Calculated properties

HSE06 gives oxygen vacancy with incorporated hydrogen near the interface between amorphous HfO$_2$ and the amorphous In$_3$GaZn$_2$O$_8$ beneath it (in the amorphous In$_3$GaZn$_2$O$_8$, 0.5 Å away from interface 1) (remark: one site in one model; the passivant doesn't stay bonded at the defect; not checked against measurements) a H dissociation energy to interstitial H 6.3 Å into a-In$_3$GaZn$_2$O$_8$, E$_F$ at the CBM of a-In$_3$GaZn$_2$O$_8$ of -0.15 eV.